First-principles data

| Crystal | Symmetry | Theory | Result |
|---|---|---|---|
| BaK₂SnTe₄ | I4̄2m | the study of doping limits (r²SCAN+rVV10, against HSE06's band edges) | n-type doping limit below the conduction-band bottom 0.71 eV; p-type doping limit above the valence-band top 0.47 eV |
| Ag2ZnSnTeS3 | Cm | the study of doping limits (r²SCAN+rVV10, against HSE06's band edges) | n-type doping limit below the conduction-band bottom 0.26 eV; p-type doping limit above the valence-band top -0.21 eV; lower doping limit -0.21 eV |
| BNaS₂ | R3̄c | the study of doping limits (r²SCAN, against HSE06's band edges) | n-type doping limit below the conduction-band bottom 1.25 eV |
| Al2GeSe | I-42d | the study of doping limits (r²SCAN, against HSE06's band edges) | n-type doping limit below the conduction-band bottom 0.29 eV; p-type doping limit above the valence-band top 0.37 eV; higher doping limit 0.37 eV |
| chalcopyrite CuInS₂ | I4̄2d | the study of doping limits (r²SCAN+rVV10, against HSE06's band edges) | n-type doping limit below the conduction-band bottom -0.201 eV; p-type doping limit above the valence-band top -0.19 eV |
| double perovskite CaMoO₆Sr₂ | - | the study of doping limits (r²SCAN, against HSE06's band edges) | n-type doping limit below the conduction-band bottom -0.57 eV; p-type doping limit above the valence-band top 1.72 eV; lower doping limit -0.57 eV |
| zinc-blende AlP | - | the study of doping limits (r²SCAN, against HSE06's band edges) | n-type doping limit below the conduction-band bottom -1.05 eV; p-type doping limit above the valence-band top -0.06 eV |
| CuKSe₄ | P2₁2₁2₁ | the study of doping limits (r²SCAN+rVV10, against HSE06's band edges) | n-type doping limit below the conduction-band bottom 0.42 eV; p-type doping limit above the valence-band top -0.23 eV |
| BCuS₂ | I4̄2d | the study of doping limits (r²SCAN, against HSE06's band edges) | n-type doping limit below the conduction-band bottom 1.49 eV; p-type doping limit above the valence-band top -0.72 eV; higher doping limit 1.49 eV |
| AsBrCd₂ | I4̄2d | the study of doping limits (r²SCAN+rVV10, against HSE06's band edges) | n-type doping limit below the conduction-band bottom -0.22 eV |
| LiInO2 | I41/amd | the study of doping limits (r²SCAN, against HSE06's band edges) | n-type doping limit below the conduction-band bottom -0.04 eV; p-type doping limit above the valence-band top 1.29 eV |
| ordered AgGa₀.₅Al₀.₅O₂ | P3̄m1 | the study of doping limits (r²SCAN, against HSE06's band edges) | n-type doping limit below the conduction-band bottom 0.13 eV; p-type doping limit above the valence-band top -0.41 eV |
| HgZnSn2As4 | I-4 | the study of doping limits (r²SCAN+rVV10, against HSE06's band edges) | n-type doping limit below the conduction-band bottom -0.66 eV; p-type doping limit above the valence-band top 0.12 eV; lower doping limit -0.66 eV |
| Ge₂LiN₃ | Cmc2₁ | the study of doping limits (r²SCAN, against HSE06's band edges) | n-type doping limit below the conduction-band bottom 0.49 eV; p-type doping limit above the valence-band top 1.55 eV; higher doping limit 1.55 eV |
| MgSnN2 | Pna21 | the study of doping limits (r²SCAN+rVV10, against HSE06's band edges) | n-type doping limit below the conduction-band bottom -0.54 eV; p-type doping limit above the valence-band top 1.18 eV; higher doping limit 1.18 eV |
| CdMg₂Te₃ | Cc | the study of doping limits (r²SCAN, against HSE06's band edges) | n-type doping limit below the conduction-band bottom 0.09 eV; p-type doping limit above the valence-band top 0.16 eV; higher doping limit 0.16 eV |
| InMg₂N₄Sb | Pmn2₁ | the study of doping limits (r²SCAN+rVV10, against HSE06's band edges) | n-type doping limit below the conduction-band bottom -0.009 eV; p-type doping limit above the valence-band top 1.46 eV |
| Ga₄GeSb₂Se | I4̄2m | the study of doping limits (r²SCAN, against HSE06's band edges) | n-type doping limit below the conduction-band bottom 0.36 eV; p-type doping limit above the valence-band top 0.09 eV |
| CdCu₂GeSe₃Te | Cm | the study of doping limits (r²SCAN+rVV10, against HSE06's band edges) | n-type doping limit below the conduction-band bottom 0.22 eV; p-type doping limit above the valence-band top -0.02 eV; lower doping limit -0.02 eV |
| BeCd₃S₄ | I4̄2m | the study of doping limits (r²SCAN, against HSE06's band edges) | n-type doping limit below the conduction-band bottom -0.33 eV; p-type doping limit above the valence-band top 0.08 eV; lower doping limit -0.33 eV |
| BaIn2Te4 | Cccm | the study of doping limits (r²SCAN, against HSE06's band edges) | n-type doping limit below the conduction-band bottom -0.33 eV; p-type doping limit above the valence-band top 0.27 eV; lower doping limit -0.33 eV |
| Ag₂HgSe₄Si | I4̄2m | the study of doping limits (r²SCAN+rVV10, against HSE06's band edges) | n-type doping limit below the conduction-band bottom 0.249 eV |
| ordered Sr₀.₅Ca₀.₅P | P6̄2m | the study of doping limits (r²SCAN, against HSE06's band edges) | n-type doping limit below the conduction-band bottom -0.33 eV |
| HfZrO4 | P-1 | the study of doping limits (r²SCAN, against HSE06's band edges) | n-type doping limit below the conduction-band bottom -0.26 eV; p-type doping limit above the valence-band top 0.99 eV |